Simulation summary

r2SCAN predicts that Cu4 K1 S3 [P4/mmm, tetragonal] has a high-energy cut-off of the phonon spectrum of 38 meV.
HSE06 predicts that p-type conduction in Ag1 Er1 Sn1 [P6$_{3}$mc, hexagonal] has a (PF/τ)_max (300 K) of 0.27 ×10¹⁰ W/(m K² s), a (PF/τ)_max (600 K) of 0.81 ×10¹⁰ W/(m K² s) and a (PF/τ)_max (900 K) of 1.4 ×10¹⁰ W/(m K² s).
r2SCAN predicts that In4 La1 Pd1 [Cmcm, orthorhombic] has a temperature coefficient of resistance (TCR) at 300 K of 0.34 % per K, a 77 K resistivity of 5.4 micro-ohm cm, a 8 nm wire resistivity at 300 K along the best of three axes of 40 micro-ohm cm, a current-weighted MFP at 300 K of 9.0 nm, a Drude lifetime τ$_{D}$ at T = 300 K of 11 fs and an electronic contribution to the thermal conductivity at 300 K (Wiedemann–Franz law) of 29 W/m-K.
r2SCAN predicts that Mg1 O7 Se2 [P$\bar{1}$, triclinic] has a mean force-constant self-term for Mg of 152 N/m, a mean force-constant self-term for Se of 953 N/m and a mean force-constant self-term for O of 289 N/m.
r²SCAN+U gives F6 Mn1 Zn1 [P$\bar{3}$1c, trigonal] a root-mean-square displacement of zinc along the c axis at 298 K of 0.082 Å, a r.m.s. amplitude of thermal vibration of Zn transverse to the c-axis at T = 298 K of 0.088 Å, a root-mean-square displacement of manganese along the c axis at 298 K of 0.069 Å, a r.m.s. amplitude of thermal vibration of Mn transverse to the c-axis at T = 298 K of 0.076 Å, a root-mean-square displacement of fluorine along the c axis at 298 K of 0.103 Å and a r.m.s. amplitude of thermal vibration of F transverse to the c-axis at T = 298 K of 0.103 Å.
r2SCAN predicts that Ga3 In1 N4 [Cm, monoclinic] has a one-dimensional rms displacement of In atoms at 0 K of 0.033 Å, a one-dimensional rms displacement of Ga atoms at 0 K of 0.036 Å and a one-dimensional rms displacement of N atoms at 0 K of 0.050 Å.
r²SCAN+rVV10 predicts that Mg2 S1 Te1 [R3m, rhombohedral] (at 300 K) has a lattice contribution to the thermal conductivity parallel to a of 13 W/m-K, a lattice thermal conductivity along [010] of 13 W/m-K and a κ$_{ph}$ ∥ c of 8.6 W/m-K.
r2SCAN predicts that Al1 Ga1 P2 [P$\bar{4}$m2, tetragonal] has a static dielectric constant κ of 10.5.